DFT results

With LDA on PBEsol geometries, we obtain for randomly placed interstitial O atoms in ruthenium metal (Ru) in P6₃/mmc (concentration of 3.1 per 100 host sites) an electronic density of states at the Fermi energy, N(EF) of 0.81 states/(eV atom).

With GGA-PBEsol, we obtain for randomly placed C atoms on Si sites in cobalt disilicide (CoSi₂) in Fm-3m (defect-to-lattice-site ratio 2.9:100, corresponding to 4% of the silicon positions) (remark: many defects may have changed form on relaxing) an electronic density of states at the Fermi energy, N(EF) of 0.32 states/(eV atom).

With LDA on PBEsol geometries, we obtain for randomly placed Si vacancies in titanium monosilicide (TiSi) in Pnma (defect-to-lattice-site ratio 6.2:100, corresponding to 12% of the silicon positions) an electronic density of states at the Fermi energy, N(EF) of 0.73 states/(eV atom).

Calculations on a free-standing 0.45 nm diameter [0001] nanowire of palladium silicide (Pd₂Si) in P-62m (4-atom Pd₂Si₂ repeat unit) with RPBE on rescaled r2SCAN geometries (remark: partly reconstructed from the ideal cut) yield a smeared DOS at EF (Fermi level inside the gap) of 0.0022 states/(eV atom).

With PBEsol + non-self-consistent spin-orbit coupling on rescaled r2SCAN geometries, we obtain for a free-standing 1.27 nm diameter [100] nanowire of tungsten (W) in Im-3m (25 atoms per unit cell) an electronic density of states at the Fermi energy, N(EF) of 0.706 states/(eV atom).

Calculations on a free-standing 5.06 nm thick (110) film of copper (Cu) in Fm-3m (number of atomic layers N = 40) with RPBE on rescaled r2SCAN geometries yield an electronic density of states at the Fermi energy, N(EF) of 0.333 states/(eV atom).

With RPBE on rescaled r2SCAN geometries, we obtain for a free-standing 1.98 nm thick (111) film of titanium disilicide (TiSi₂) in Fddd (a < b < c, 32 atomic layers thick, both surfaces Si-terminated, cut 0.28 Å above the next Si plane) (remark: partly reconstructed from the ideal cut) an electronic density of states at the Fermi energy, N(EF) of 0.477 states/(eV atom).

Calculations on a free-standing 0.8 nm diameter [100] nanowire of MoSi2 in I4/mmm (12 atoms per repeat, as Mo4Si8) with RPBE on rescaled r2SCAN geometries yield an electronic density of states at the Fermi energy, N(EF) of 0.804 states/(eV atom).

With RPBE on rescaled r2SCAN geometries, we obtain for a free-standing 0.72 nm thick (110) film of scandium trialuminide (Al₃Sc) in Pm-3m (thickness 5 atomic layers, two Al-terminated surfaces, plus an ordered top-side H adlayer, areal density 4.2 at./nm²) a DOS at EF per conductor atom of 0.507 states/(eV atom).

Calculations on a free-standing 0.63 nm thick (110) film of ruthenium aluminide (RuAl) in Pm-3m (slab of 3 atomic layers, ordered F adlayer (7.9 atoms/nm²) on the top surface) with r²SCAN yield a DOS at EF per conductor atom of 0.875 states/(eV atom).

Calculations on a free-standing 0.16 nm thick (100) film of Mo in Im-3m (1 atomic layer) with PBEsol on rescaled r2SCAN geometries (remark: the relaxation wasn't fully converged) yield an electronic density of states at the Fermi energy, N(EF) of 2.40 states/(eV atom).

With PBEsol on rescaled r2SCAN geometries, we obtain for a free-standing 1.84 nm thick (111) film of Al in Fm-3m (8 atomic layers) an electronic density of states at the Fermi energy, N(EF) of 0.399 states/(eV atom).

Calculations on a free-standing 0.19 nm thick (100) film of Ir in Fm-3m (1 atomic layer) with PBEsol on rescaled r2SCAN geometries (remark: the relaxation wasn't fully converged; functionals differ widely on its moments) yield an electronic density of states at the Fermi energy, N(EF) of 2.83 states/(eV atom).

With GGA-PBEsol, we obtain for randomly placed Ru atoms on Rh sites in RhAl in Pm-3m (2.8 per 100 lattice sites, or 6% of the Rh sites) an electronic density of states at the Fermi energy, N(EF) of 0.20 states/(eV atom).

With GGA-PBEsol, we obtain for a free-standing 2.96 nm thick (100) film of cobalt aluminide (CoAl) in Pm-3m (atomic layers: 21, termination: Al on both faces) an electronic density of states at the Fermi energy, N(EF) of 0.407 states/(eV atom).

Calculations on a free-standing 0.44 nm diameter [111] nanowire of zirconium mononitride (ZrN) in Fm-3m (10-atom Zr₅N₅ repeat unit) with r²SCAN (remark: magnetic here, unlike the bulk, perhaps spuriously) yield a smeared DOS at EF (Fermi level inside the gap) of 0.000 states/(eV atom).

Calculations on a free-standing 1.11 nm thick (0001) film of molybdenum phosphide (MoP) in P-6m2 (thickness 7 atomic layers, two Mo-terminated surfaces, plus an ordered top-side F adlayer, areal density 5.5 at./nm²) with RPBE on rescaled r2SCAN geometries (remark: functionals differ widely on its moments) yield a DOS at EF per conductor atom of 0.961 states/(eV atom).

Calculations on a free-standing 0.58 nm diameter [0001] nanowire of cobalt (Co) in P6₃/mmc (10 atoms per unit cell) with RPBE on rescaled PBEsol geometries (remark: a lower magnetic state may have been missed) yield an electronic density of states at the Fermi energy, N(EF) of 1.40 states/(eV atom).

Calculations on randomly placed Ni atoms on Si sites in nickel disilicide (NiSi₂) in Fm-3m (defect-to-lattice-site ratio 2.9:100, corresponding to 4% of the silicon positions) with GGA-PBEsol yield an electronic density of states at the Fermi energy, N(EF) of 0.26 states/(eV atom).

With PBEsol on rescaled r2SCAN geometries, we obtain for a free-standing 0.82 nm thick (110) film of ruthenium monosilicide (RuSi) in Pm-3m (number of atomic layers N = 4) an electronic density of states at the Fermi energy, N(EF) of 0.376 states/(eV atom).

With PBEsol on rescaled r2SCAN geometries, we obtain for a free-standing 1.17 nm thick (010) film of nickel monosilicide (NiSi) in Pnma (slab of 7 atomic layers, ordered O adlayer (3.5 atoms/nm²) on the top surface) a DOS at EF per conductor atom of 0.351 states/(eV atom).

With PBEsol on rescaled r2SCAN geometries, we obtain for a free-standing 1.01 nm diameter [100] nanowire of TaAs in I41md (16 atoms per repeat, as Ta8As8) (remark: partly reconstructed from the ideal cut) an electronic density of states at the Fermi energy, N(EF) of 0.551 states/(eV atom).

Calculations on randomly placed interstitial N atoms in CuAl2 in I4/mcm (2.9 per 100 lattice sites) with GGA-PBEsol yield an electronic density of states at the Fermi energy, N(EF) of 0.32 states/(eV atom).

With RPBE on rescaled r2SCAN geometries, we obtain for a free-standing 1.07 nm diameter [110] nanowire of rhodium silicide (RhSi) in P2₁3 (46-atom Rh₂₃Si₂₃ repeat unit) an electronic density of states at the Fermi energy, N(EF) of 0.386 states/(eV atom).

With PBEsol on rescaled r2SCAN geometries, we obtain for a free-standing 0.65 nm diameter [0001] nanowire of niobium disilicide (NbSi₂) in P6₂22 (15-atom Nb₅Si₁₀ repeat unit) (remark: partly reconstructed from the ideal cut) an electronic density of states at the Fermi energy, N(EF) of 0.376 states/(eV atom).

Calculations on antisite disorder in platinum silicide (PtSi) in Pnma (long-range order parameter S = 0.90, with 1 fully ordered and 0 fully disordered) with LDA on PBEsol geometries (remark: the perfect host distorts too) yield an electronic density of states at the Fermi energy, N(EF) of 0.26 states/(eV atom) and an excess energy per atom over the defect-free crystal of 0.085 eV per atom.

With GGA-PBEsol, we obtain for randomly placed Al vacancies in Al₃Os₂ in I4/mmm (defect-to-lattice-site ratio 6.0:100, corresponding to 10% of the aluminum positions) an electronic density of states at the Fermi energy, N(EF) of 0.51 states/(eV atom).

Calculations on a free-standing 2.41 nm thick (0001) film of tungsten carbide (WC) in P-6m2 (atomic layers: 17, termination: W on both faces) with PBEsol on rescaled r2SCAN geometries yield an electronic density of states at the Fermi energy, N(EF) of 0.166 states/(eV atom).

With r2SCAN on PBEsol geometries, we obtain for amorphous-phase Mo₈₀C₂₀ (formed by rapid cooling of the melt) (remark: a learned potential made the glass) a Fermi-level density of states of 0.63 states/(eV atom).

With GGA-PBEsol, we obtain for randomly placed C atoms on Si sites in tungsten disilicide (WSi₂) in I4/mmm (defect-to-lattice-site ratio 5.8:100, corresponding to 9% of the silicon positions) (remark: many defects may have changed form on relaxing; some light atoms bonded to each other) an electronic density of states at the Fermi energy, N(EF) of 0.19 states/(eV atom).

Calculations on randomly placed Si atoms on Ta sites in tantalum mononitride (TaN) in P-6m2 (defect-to-lattice-site ratio 2.9:100, corresponding to 6% of the tantalum positions) with r2SCAN on PBEsol geometries yield an electronic density of states at the Fermi energy, N(EF) of 0.085 states/(eV atom).

With GGA-PBEsol, we obtain for randomly placed Ti vacancies in TiN in Fm-3m (2.9 per 100 lattice sites, or 6% of the Ti sites) an electronic density of states at the Fermi energy, N(EF) of 0.37 states/(eV atom).